the reaction Mo(CH2CHCH2)Cp(CO)2* → Mo(cyclo[CCHCHCHCH])(CH2CHCH2)(CO)2* + H* on Mo(110) precovered with 1.7 (Cp) per nm² (1.75 nm² cell) was studied in RPBE//rev-vdW-DF2, where its transition-state level on the energy profile, with the gas-phase reactant as zero equals 0.00 eV and its TS energy shift, covered minus clean surface, gas-referenced equals 1.06 eV.